formula & space group & functional & result \\
\hline
RhSrSb & Pnma, #62 & r²SCAN & number of 4d electrons per rhodium atom in filled states 8.7; occupied Rh 4d band centre relative to EF -2.00 eV; number of 5s electrons per antimony atom in filled states 1.6; occupied Sb 5s band centre relative to EF -9.70 eV; number of 5p electrons per antimony atom in filled states 3.9; occupied Sb 5p band centre relative to EF -3.09 eV \\
VZrGe & P4/nmm, #129 & r²SCAN & density of states at the Fermi level 0.43 per eV per atom \\
RuAgF6 & F-43m, #216 & r²SCAN shifted to the HSE06 gap & direct absorption onset at α = 10 μm⁻¹ 3.26 eV; direct absorption coefficient at 589 nm 0.00 per μm; ideal solar conversion efficiency of a 0.5 micron thick PV cell without phonon-assisted absorption 2.9 % \\
Zn8Mg3Sc & R3m, #160 & r²SCAN & G 48.8 GPa; Young's modulus E 121 GPa; transverse contraction ratio 0.24; density 5.48 g/cc; bulk modulus of elasticity 78.7 GPa; A^U 0.29 \\